Zr6NiGa2 (P-62m), element: Ni by r2SCAN, with a core hole -> average Ni 2p3/2 binding energy (core-hole method) 853.12 eV, site-to-site spread in Ni 2p3/2 binding energy (max − min) 0.00 eV